Calculated properties

## calcium chromium fluoride (CaCrF4) (space group P4/mcc, tetragonal)
DFT (r2SCAN) results
net magnetization: 0.00 μB per atom

## Cs3Se2Cl (space group P-62m)
HSEsol results
net magnetization: 0.00 μB per atom

## Na5ScO4 (space group Pmmn)
DFT (r2SCAN) results
net magnetization: 0.00 μB per atom

## ordered Ba0.5Sr0.5I2 (space group I41/amd, tetragonal)
HSEsol results
net magnetization: 0.00 μB per atom

## PbBiO2I (space group C2/m)
DFT (r2SCAN) results
net magnetization: 0.00 μB per atom

## NaLaO2 (space group P3m1)
DFT (r2SCAN) results
net magnetization: 0.00 μB per atom

## TlTe (space group R3m)
vdW-DF-cx results
net magnetization: 0.00 μB per atom

## ordered Ni2Ge0.5Si0.5 (space group Pmc21, orthorhombic)
DFT (r2SCAN) results
net magnetization: 0.00 μB per atom

## NaLi(BF4)2 (space group Amm2)
r²SCAN0 results
net magnetization: 0.00 μB per atom

## potassium aluminum fluoride (KAl2F7) (space group P4/mbm, tetragonal)
DFT (r2SCAN) results
net magnetization: 0.00 μB per atom

## titanium vanadium carbide (TiV3C4) (space group I4/mmm, tetragonal)
DFT (r2SCAN) results
net magnetization: 0.00 μB per atom

## magnesium indium sulfide (MgIn2S4) (space group P-3m1, trigonal)
r²SCAN+rVV10 results
net magnetization: 0.00 μB per atom

## Cr5SBr8 (space group C2/m, monoclinic)
DFT (r2SCAN) results
net magnetization: 0.00 μB per atom

## hafnium zinc germanide (Hf3Zn4Ge2) (space group P-62m, hexagonal)
DFT (r2SCAN) results
net magnetization: 0.00 μB per atom

## lithium calcium beryllium nitride (Li2CaBeN2) (space group P21, monoclinic)
DFT (r2SCAN) results
net magnetization: 0.00 μB per atom

## potassium aluminum fluoride (KAlF3) (space group Fm-3m, cubic)
DFT (r2SCAN) results
net magnetization: 0.00 μB per atom